{"compound": "Q³ α-cristobalite SiO2(101) surface (4.9 SiOH nm⁻²)", "system": "band of the O-H stretch of OH bonded to Si (one mode per cell) at the reacting site before the step O-SiMe3* + AlMe2(OiPr) → O-AlMe(OiPr)* + SiMe4 (earlier: SiMe3(NMe2) binds at O-H and loses NMe2 as HNMe2), simulation cell of 1.6 nm²", "method": "PBEsol", "remark": "not checked against measurements", "IR band intensity per simulation cell (electric field along the surface normal) [km/mol]": 30}